compound; system; method; remark; energy of segregation from the same kind of site in bulk NiAl to the most stable site (negative if bound) [eV]
Mn substituting for Al at the Σ3 (111)[11̄0] symmetric tilt grain boundary in CsCl-type NiAl; 1.76 solute atoms per nm²; DFT-r2SCAN; not checked against measurements; -0.13